Computed values

PBEsol ΔSCF on r2SCAN+rVV10 geometries gives a surface Ir atom (bonded to 9 Ir, and to O of the adsorbate; level with the adsorbate-free surface's top heavy atom; one of 2 alike) beside the adsorbed product of the step Cu(acac)2 → Cu(acac)* + acac* on bare Ir(111) (coverage 0.98 per nm²) (remark: its lab check passed, but had no case like this; the product may have lower forms) a core-level Ir 4f7/2 binding energy (from the Fermi level, calibrated to one measured line) of 60.66 eV and a core-level Ir 4f7/2 binding-energy shift (relative to the substrate's own line) of -0.15 eV.